* tetragonal SrPdS (I41md): PET-OMat-S (machine-learned potential) elastic stiffness c44 19.91 GPa, ν_VRH 0.339, polycrystalline longitudinal sound velocity 4.240 km s⁻¹, speed of sound (shear waves, polycrystal) 2.091 km s⁻¹, Debye temperature ΘD from the average sound velocity 249.4 K